When tetragonal HfNbSi2As2 in P4mm, No. 99 is calculated with r2SCAN meta-GGA, the colour parameter L* is 75, the colour parameter a* is 0.00, the CIELAB b* is -5 and the C* is 5.

We ran r2SCAN+rVV10 on Sn2Se3 in R-3c and found that its colour parameter L* is 69, its colour parameter a* is -3, its CIELAB b* is -1 and its C* is 3.

We ran r2SCAN meta-GGA on monoclinic Zn7Ga5 in C2/m, No. 12 and found that its colour parameter L* is 94, its colour parameter a* is -1, its CIELAB b* is -2 and its C* is 2.

When monoclinic Cu2AuAl2 in C2/m, No. 12 is calculated with r2SCAN meta-GGA, the colour parameter L* is 84, the colour parameter a* is 0.00, the CIELAB b* is 1 and the C* is 1.

When orthorhombic W2BeB in Amm2, No. 38 is calculated with r2SCAN meta-GGA, the colour parameter L* is 74, the colour parameter a* is 2, the CIELAB b* is -1 and the C* is 2.

When orthorhombic TiVP in Pnma, No. 62 is calculated with r2SCAN meta-GGA, the colour parameter L* is 79, the colour parameter a* is 1, the CIELAB b* is 3 and the C* is 3.

We ran r2SCAN meta-GGA on La2IrZn16 in R3m and found that its colour parameter L* is 83, its colour parameter a* is -1, its CIELAB b* is 1 and its C* is 2.

When orthorhombic YbOs2Al10 in Cmcm, No. 63 is calculated with r2SCAN meta-GGA, the colour parameter L* is 79, the colour parameter a* is -1, the CIELAB b* is -2 and the C* is 3.

When rhombohedral Mg2Zr2Zn15 in R-3m, No. 166 is calculated with r2SCAN meta-GGA, the colour parameter L* is 80, the colour parameter a* is 0.00, the CIELAB b* is -3 and the C* is 3.

When tetragonal Y4MgRu3 in P4/mmm, No. 123 is calculated with r2SCAN meta-GGA, the colour parameter L* is 75, the colour parameter a* is 2, the CIELAB b* is 8 and the C* is 8.

When Mg6ZnSn in Amm2 is calculated with r2SCAN meta-GGA, the colour parameter L* is 94, the colour parameter a* is 0.00, the CIELAB b* is 0.00 and the C* is 0.00.

When tetragonal Pd5CdP in P4/mmm, No. 123 is calculated with r2SCAN meta-GGA, the colour parameter L* is 81, the colour parameter a* is -1, the CIELAB b* is 1 and the C* is 1.

We ran r2SCAN meta-GGA on hexagonal Sc3Zr3FeSb2 in P-62m, No. 189 and found that its colour parameter L* is 73, its colour parameter a* is 5, its CIELAB b* is 3 and its C* is 6.

When monoclinic YCu2As2O4Se2 in C2/m, No. 12 is calculated with r2SCAN meta-GGA, the colour parameter L* is 61, the colour parameter a* is -1, the CIELAB b* is 2 and the C* is 2.

We ran r2SCAN meta-GGA on tetragonal CaLa3Ga4 in P4/mmm, No. 123 and found that its colour parameter L* is 85, its colour parameter a* is -4, its CIELAB b* is 1 and its C* is 4.

We ran r2SCAN meta-GGA on rhombohedral BaIr6Ga12 in R-3m, No. 166 and found that its colour parameter L* is 75, its colour parameter a* is -3, its CIELAB b* is 1 and its C* is 3.

When TmZn2 in Imma is calculated with r2SCAN meta-GGA, the colour parameter L* is 79, the colour parameter a* is 0.00, the CIELAB b* is 12 and the C* is 12.

When tetragonal SrMgAlSn2 in I-4m2, No. 119 is calculated with r2SCAN meta-GGA, the colour parameter L* is 79, the colour parameter a* is -2, the CIELAB b* is -2 and the C* is 3.

We ran r2SCAN meta-GGA on tetragonal ScCo4Ga3 in P4/mmm, No. 123 and found that its colour parameter L* is 75, its colour parameter a* is 0.00, its CIELAB b* is 2 and its C* is 2.

We ran r2SCAN meta-GGA on tetragonal CrFe2Pt in P4/mmm, No. 123 and found that its colour parameter L* is 85, its colour parameter a* is -1, its CIELAB b* is 1 and its C* is 1.

We ran r2SCAN meta-GGA on trigonal Au4ZnIn2Sn3 in P3m1, No. 156 and found that its colour parameter L* is 90, its colour parameter a* is 0.00, its CIELAB b* is 1 and its C* is 1.

We ran r2SCAN meta-GGA on tetragonal ZrTi2Co in P4/mmm, No. 123 and found that its colour parameter L* is 80, its colour parameter a* is 1, its CIELAB b* is 1 and its C* is 1.

When tetragonal Sr2Pd3CuAs4 in P-4m2, No. 115 is calculated with r2SCAN meta-GGA, the colour parameter L* is 75, the colour parameter a* is 4, the CIELAB b* is 33 and the C* is 33.

When tetragonal CoPd3Pt4 in I4/mmm, No. 139 is calculated with r2SCAN meta-GGA, the colour parameter L* is 88, the colour parameter a* is 0.00, the CIELAB b* is 3 and the C* is 3.